Computed values

Compound	Symmetry	Theory	Calculated Vickers hardness (empirical relation) [GPa]	Polycrystalline P-wave velocity [km/s]	Speed of sound (shear waves, polycrystal) [km/s]	Debye temperature from elastic constants [K]	measured
ordered Sn₀.₅SiGe₁.₅N₄	No. 6	HSE06	12.47	8.023	4.115	594.9	-
InAl₂GaBAs₅	No. 8	PBEsol	6.454	5.223	2.985	354.6	-
B₆As₃PSb₂	No. 1	PBEsol	17.44	7.270	4.630	621.6	-
InB₃N₄	No. 215	PET-OMat-S (machine-learned potential)	18.05	8.945	4.810	794.0	-
Ga₂BP₃	No. 36	PBEsol	10.99	7.117	4.257	548.1	-
Al₆As₅N	No. 157	PBEsol	6.503	6.125	3.374	411.5	-
In7AlP8	F-43m	PET-MAD-S 1.6+D3(BJ) (machine-learned potential)	4.786	4.930	2.643	301.9	-
Si₇C₅	No. 157	LDA	22.39	11.19	6.905	1007	-
In2GaAlSbP3	Pm	PBEsol	5.087	4.956	2.720	310.1	-
Ga₄Al₂As₅P	No. 8	PBEsol	6.364	5.294	3.031	356.3	-
ordered Ga₀.₅Al₀.₅Sb	No. 122	r²SCAN	5.068	4.546	2.635	282.7	Ga0.5Al0.5Sb (alloy, F-43m): Knoop hardness 335 kgf/mm², or 3.29 GPa (polycrystal)
ordered Sn₀.₆₂₅Si₀.₃₇₅	No. 215	SOGGA	4.771	4.482	2.528	274.2	-